Q: What does r²SCAN give for a Ga atom (bonded to 5 O; to 6 O without the defect; 2.54 Å from the defect) at an O vacancy (charge +2; the missing O was bonded to 1 In, 2 Ga and 1 Zn; nearest metals Ga at 2.3 Å, In at 2.4 Å, Ga at 2.5 Å, Ga at 2.8 Å and Zn at 2.9 Å) in amorphous InGaZnO4 (remark: not checked against measurements; a learned potential made the glass; without the cell's charged background, about 0.2 eV higher per unit of positive charge; with the core hole its sign may differ)?
A: The Ga 1s binding energy shift in the initial-state approximation, relative to the Ga mean in the pristine film is 0.44 eV and the initial-state Ga 1s core-level shift (CLS) from the same atom's binding energy in the pristine structure is 0.26 eV.